DFT results

Within r2SCAN+rVV10, polar o-HfO2 co-doped on the cation sublattice with Sr (6.25%) and Ta (12.5%) (zero pressure, one Hf26Ta4Sr2O64 SQS) is found to have a one third of the trace of the static dielectric tensor at fixed strain of 23.9, a static dielectric constant for E ∥ a (long axis), clamped cell of 20.3, a κ along b (static, fixed strain) of 27.3 and a clamped static relative permittivity along the polar axis c of 24.1.
polar o-HfO2 co-doped on the cation sublattice with La (6.25%) and V (6.25%) (zero pressure, one Hf28La2V2O64 SQS) was studied in r2SCAN+rVV10 (remark: linear only in small fields), where its one third of the trace of the static dielectric tensor at fixed strain equals 29.6, its static dielectric constant for E ∥ a (long axis), clamped cell equals 28.4, its κ along b (static, fixed strain) equals 27.9 and its clamped static relative permittivity along the polar axis c equals 32.4.
Within r2SCAN+rVV10, monoclinic (P21/c) ZrO2 with Ca on 6.25% of the cation sites and compensating vacancies on 3.12% of the O sites (clamped to the polar phase's (001) plane at +2% biaxial strain, in its own lowest orientation, one quasi-random Zr30Ca2O62 cell) (remark: not checked against measurements) is found to have a one third of the trace of the static dielectric tensor at fixed strain of 19.2, a static permittivity normal to the film at fixed strain, with its long axis in the film's plane and its twofold axis in the film's plane of 21.2, an average high-frequency dielectric constant ε∞ of 4.74, a minimum principal static dielectric constant (clamped, constant strain) of 16.4, an intermediate principal value of the clamped static dielectric tensor of 20.0 and a largest principal static dielectric constant at fixed strain of 21.2.
a rutile TiO2 supercell (8 formula units) containing 2 interstitial Li plus 2 La substituting for Ti (lowest-energy configuration found, relaxed to zero stress, space group P1, ideal rutile axes with a ≤ b, single domain at 0 K and constant strain) was studied in PBEsol (remark: the same calculation in r2SCAN+rVV10 missed its lab check; the rutile cell is partly reconstructed; undoped rutile TiO2 comes out much too soft), where its avg. static dielectric constant κ equals 21.8, its a-axis static dielectric constant equals 23.0, its static dielectric constant along b equals 22.1 and its c-axis static κ equals 20.2.